Computed values

clean hexagonal La<sub>2</sub>O<sub>3</sub>(0001), F atom (bonded to Mo, and to La of the surface) of intact adsorbed MoF6, coverage 0.83 per nm² by r2SCAN ΔSCF on r2SCAN+rVV10 geometries (remark: not checked against measurements; partly dissociated, with a bond stretched by over 18%; at best metastable, as a reacted form is lower; a bond of the surface opens) -> initial-state component of the F 1s binding energy shift with respect to F bound to Mo in gaseous MoF<sub>6</sub> -2.75 eV
bare TiN (100) substrate, F atom (in C4F5; bonded to C; one of 4 alike) of reacted hexafluorobutadiene (split into C4F5 (on Ti) and F (on Ti)), coverage 0.86 per nm² by r2SCAN ΔSCF on r2SCAN+rVV10 geometries (remark: not checked against measurements; other products may be lower) -> initial-state part of the F 1s shift (relative to F bonded to C in gaseous C4F6, F-C 1.31 Å, after adding the adsorbate-free surface's work function) -1.82 eV